First-principles data

Q: What does HISS+SOC give for a (010) film of Ba2PtAuAl4 (about 8 Å thick (on the ordered crystal's own axes), with Sn for the outermost Al) (remark: doubtful: this k-mesh is coarse for a metal)?
A: The E$_{vac}$ − E$_F$ is 3.86 eV.

Task: estimate the PBEsol result for the (010) surface of Hf$_2$TiN [No. 71] (10.2 Å film).
Answer: E$_{vac}$ − E$_F$ 3.49 eV

Q: What does r2SCAN+SOC give for the (010) surface of ScZrGa4 [Imm2] (6.6 Å film)?
A: The E$_{vac}$ − E$_F$ is 4.35 eV.

Q: What does TASK give for the (10$\bar{1}$0) surface of NbAu$_2$ [No. 191] (4.0 Å film)?
A: The E$_{vac}$ − E$_F$ is 4.95 eV.